First-principles data

Ru₅Si₄W in P4/mmm / hybrid DFT (HSE06) (remark: doubtful) / electronic density of states near the Fermi level (within about 0.4 eV): 0.214 states/eV per atom
Ge₃Hf₅ in P6₃/mcm / optB88-vdW / electronic density of states near the Fermi level (within about 0.4 eV): 0.495 states/eV per atom
In₅LaRu in P4/mmm, neutral La antisite on the In site (11-fold site), 28 atoms/cell / DFT (r2SCAN) / electronic density of states near the Fermi level (within about 0.4 eV): 0.432 states/eV per atom
Ta4InC2As in P-6m2, Sb substituting for As, 1 in 4 / DFT (PBEsol) / electronic density of states near the Fermi level (within about 0.4 eV): 0.380 states/eV per atom